When CdB2GeO6 [R-3] is calculated with AM05, the mean clamped-ion dielectric constant is 3.627, the directionally averaged long-wavelength refractive index is 1.904, the refractive index difference ne − no is -0.133 and the softest optical mode frequency at q = 0 (negative if unstable) is 140.6 cm^-1.
When In2Al2NP3 [Amm2] is calculated with PBEsol, the cell volume per atom is 19.8 Å³ per atom.
When Ba2Se3 [Cmc21] is calculated with PBEsol (remark: doubtful), the mean clamped-ion dielectric constant is 9.764 and the directionally averaged long-wavelength refractive index is 3.125.
When CaNiN [P42/mmc] is calculated with SevenNet-0 (machine-learned potential), the softest optical mode frequency at q = 0 (negative if unstable) is 92.13 cm^-1.
We ran r2SCAN on ordered Hf0.5Zr0.5Al2 [F-43m] and found that its cell volume per atom is 17.3 Å³ per atom.
When Ge2Se3 [R-3m] is calculated with mBEEF (remark: doubtful: it includes the strain energy of another functional's geometry), the ΔEf is -0.09 eV per atom.
When ZnIn2S2Se2 [P1] (at 8 GPa) is calculated with PBEsol (remark: without LO-TO splitting), the highest phonon wavenumber at q = 0 (without LO–TO splitting) is 348 cm^-1.
When CaSiF6 (calcium hexafluorosilicate) [Fm-3m] (at the lattice parameters of CaTiF6) is calculated with PBEsol, the softest optical mode frequency at q = 0 (negative if unstable) is 87.64 cm^-1, the mean clamped-ion dielectric constant is 1.785, the directionally averaged long-wavelength refractive index is 1.336 and the refractive index difference ne − no is 0.000.
We ran r2SCAN+D3(BJ)-ATM on Cs3NaMoWO8 [P3m1] (-1% biaxial strain in the (0001) plane) and found that its mean clamped-ion dielectric constant is 2.755, its directionally averaged long-wavelength refractive index is 1.660 and its refractive index difference ne − no is 0.030.
When Mg2Hf2Ti [I4/mmm] is calculated with PBEsol (remark: without LO-TO splitting), the highest phonon wavenumber at q = 0 (without LO–TO splitting) is 248 cm^-1.
We ran PBEsol on TiHfNi [Fmmm] and found that its bulk modulus is 146 GPa.
When Mg2ZnO3 [I4/mmm] (at p = 4 GPa) is calculated with HSE06, the calculated bandgap energy is 4.42 eV.
When Ba3Zn2O5 [Immm] is calculated with HSE06, the calculated bandgap energy is 1.50 eV.
We ran r2SCAN on InNiF6 [R-3] and found that its length of lattice vector c is 13.74 Å, its crystallographic density Dx is 4.673 g/cm^3, its nearest-neighbor distance averaged over all atoms is 1.919 Å, its shortest In–neighbor distance in the first coordination shell is 2.082 Å and its longest In–neighbour distance in the first coordination sphere is 2.082 Å.
We ran r2SCAN on Mo2SSe2Te [P3m1] (at the lattice parameters of Hf2SSe2Te) and found that its electronic DOS in a window of about ±0.2 eV centered on the Fermi energy is 0.666 states/eV per atom, its spin polarization near the Fermi level is 98.16 % and its largest single-site spin moment (m_max) is 2.121 Bohr magnetons.
We ran PBEsol on Zr2BiSb [R3m] (-2.25% uniaxial strain along [0001], other dimensions held) and found that its electronic DOS in a window of about ±0.2 eV centered on the Fermi energy is 0.280 states/eV per atom, its ⟨vF⟩ is 3.090 10⁵ m/s, its E_strained − E_unstrained is 5.698 meV per atom and its uniaxial tensile stress (negative in compression) is -3.315 GPa.